Formula & Symmetry & System & Functional & Remark & Result \\
\hline
Ti$_{3}$MoNi$_{4}$Si$_{4}$ & Pm, #6 & neutral vacancy on the Ti sublattice (site 2 of 3), 24-atom supercell & OFR2 & - & density of states within about 0.4 eV of the Fermi energy 0.571 states/eV per atom \\
Zr$_{3}$C$_{2}$S & P6$_{3}$/mmc, #194 & N on the C site, on 1 of 16 sublattice sites & HSE06 & - & density of states within about 0.4 eV of the Fermi energy 0.205 states/eV per atom \\
PdZn$_{7}$ & Fm$\bar{3}$m, #225 & - & HSE06 & - & density of states within about 0.4 eV of the Fermi energy 0.213 states/eV per atom \\
Zr$_{3}$Ag$_{3}$S$_{8}$ & R$\bar{3}$m, #166 & In on the Ag site (6-fold site), on 1 of 6 sublattice sites & r²SCAN+SOC & - & density of states within about 0.4 eV of the Fermi energy 0.043 states/eV per atom \\
Ca$_{3}$Cu$_{4}$ & R$\bar{3}$, #148 & - & r²SCAN & - & density of states within about 0.4 eV of the Fermi energy 0.444 states/eV per atom \\
Sn$_{7}$C & P$\bar{4}$m2, #115 & - & LDA & - & density of states within about 0.4 eV of the Fermi energy 0.276 states/eV per atom \\
V$_{3}$S$_{4}$ & P6$_{3}$/m, #176 & Cl on the S site (4-fold site), 12.5% Cl-doped & OFR2 & - & density of states within about 0.4 eV of the Fermi energy 0.436 states/eV per atom \\
CuAu$_{23}$Si$_{4}$ & I4/mmm, #139 & - & rMS-RPBEl & - & density of states within about 0.4 eV of the Fermi energy 0.314 states/eV per atom \\
Ga$_{2}$Al$_{3}$O$_{8}$ & C2/m, #12 & P on the O site (site 1 of 3), on 1 of 16 sublattice sites & r²SCAN & - & density of states within about 0.4 eV of the Fermi energy 0.102 states/eV per atom \\
HfNb2N3 & P-6m2 & C substituting for N (site 1 of 3), 1 in 24 & HISS & - & density of states within about 0.4 eV of the Fermi energy 0.223 states/eV per atom \\
Ba3MgO & Pm-3m & N substituting for O, 1 in 8 & rev-vdW-DF2 & doubtful: the cell isn't fully relaxed & density of states within about 0.4 eV of the Fermi energy 0.847 states/eV per atom \\
CoNi3Cu4 & Fmm2 & - & PBEsol & - & density of states within about 0.4 eV of the Fermi energy 1.145 states/eV per atom; spin polarization around the Fermi energy -54.31 %; largest single-site spin moment (m$_{max}$) 1.623 μ_B; mixing enthalpy with respect to Pmma NiCu and Pmma CoCu 21.20 meV atom⁻¹ \\
Ta2NbWC3 & R3m & Cr substituting for Nb, 1 in 4 & HISS & - & density of states within about 0.4 eV of the Fermi energy 0.273 states/eV per atom; spin polarization around the Fermi energy 1.98 %; total magnetic moment per cell 2.414 μ_B; largest single-site spin moment (m$_{max}$) 2.582 μ_B \\
La$_{2}$ScPt$_{2}$ & P4/mbm, #127 & Co on the Pt site, on 1 of 12 sublattice sites & MS0 & - & density of states within about 0.4 eV of the Fermi energy 0.947 states/eV per atom \\
alpha-Co & P6$_{3}$/mmc, #194 & substitutional Cr atom, on 1 of 36 sublattice sites & r²SCAN & doubtful & density of states within about 0.4 eV of the Fermi energy 0.808 states/eV per atom; spin polarization around the Fermi energy -65.28 %; total magnetic moment per cell 55.6 μ_B; largest single-site spin moment (m$_{max}$) 2.940 μ_B \\
hcp Cu & - & substitutional In atom, +1.5% (0001) epitaxial strain, dopant fraction 1/36 & SG4 & doubtful & density of states within about 0.4 eV of the Fermi energy 0.337 states/eV per atom \\
Pt$_{5}$AuZn$_{2}$ & Pbam, #55 & neutral vacancy on the Au sublattice, 32-atom supercell & r²SCAN & - & density of states within about 0.4 eV of the Fermi energy 0.720 states/eV per atom \\
Lu$_{3}$NiGa$_{2}$InGe$_{2}$ & Amm2, #38 & - & HSE06 & - & density of states within about 0.4 eV of the Fermi energy 0.311 states/eV per atom \\
In$_{4}$S$_{3}$Se$_{2}$Te & Cm, #8 & As on the Se site (site 1 of 2), on 1 of 6 sublattice sites & rVV10 & - & density of states within about 0.4 eV of the Fermi energy 0.282 states/eV per atom \\
ScTiIr & Pnma, #62 & - & r²SCAN+SOC & - & density of states within about 0.4 eV of the Fermi energy 0.881 states/eV per atom \\
Mo$_{3}$Cu$_{4}$Al$_{4}$ & Cm, #8 & - & vdW-DF-cx & - & density of states within about 0.4 eV of the Fermi energy 0.522 states/eV per atom \\
TiNi & Cmcm, #63 & - & PBEsol & - & density of states within about 0.4 eV of the Fermi energy 0.991 states/eV per atom \\
Hf$_{3}$ZrSb$_{2}$As$_{2}$ & P3m1, #156 & neutral vacancy on the Sb sublattice (next to 6 Hf), 32-atom supercell & HSE06 & - & density of states within about 0.4 eV of the Fermi energy 0.318 states/eV per atom \\
Nb3Mo4 & R-3 & Ta substituting for Nb, 8.33% Ta & vdW-DF2 & - & density of states within about 0.4 eV of the Fermi energy 0.648 states/eV per atom \\
HfTaSn$_{2}$S$_{8}$ & C2/m, #12 & Sb on the Sn site, on 1 of 4 sublattice sites & r²SCAN+D3(BJ) & - & density of states within about 0.4 eV of the Fermi energy 0.296 states/eV per atom \\
Zr3Ti5N8 & R-3m & Bi substituting for Zr (site 1 of 2), 16.7% Bi & PBEsol & - & density of states within about 0.4 eV of the Fermi energy 0.365 states/eV per atom \\
Hf$_{7}$TiMo$_{2}$Ir$_{6}$ & C2, #5 & - & PBEsol & - & density of states within about 0.4 eV of the Fermi energy 0.462 states/eV per atom; mixing enthalpy with respect to I4/mmm Ti$_{4}$MoIr$_{3}$ and I4/mmm Hf$_{4}$MoIr$_{3}$ 11.48 meV atom⁻¹ \\
TiTaNi$_{2}$Al$_{4}$ & Pmm2, #25 & - & WC & - & density of states within about 0.4 eV of the Fermi energy 0.718 states/eV per atom \\
Zr$_{2}$Ta$_{2}$WC$_{5}$ & C2/m, #12 & neutral interstitial H atom, 30-atom supercell & PBEsol & - & density of states within about 0.4 eV of the Fermi energy 0.319 states/eV per atom \\
Y$_{3}$RhPd$_{2}$Sn$_{3}$ & P31m, #157 & Bi on the Sn site, on 1 of 9 sublattice sites & HSEsol & - & density of states within about 0.4 eV of the Fermi energy 0.275 states/eV per atom \\
filled skutterudite LaRu$_{4}$As$_{12}$ & Im$\bar{3}$, #204 & Ir on the Ru site, on 1 of 8 sublattice sites & r²SCAN & - & density of states within about 0.4 eV of the Fermi energy 0.368 states/eV per atom \\
MAX-phase Mo$_{2}$GaC & - & Sn on the Ga site, on 1 of 8 sublattice sites & r²SCAN & - & density of states within about 0.4 eV of the Fermi energy 0.570 states/eV per atom \\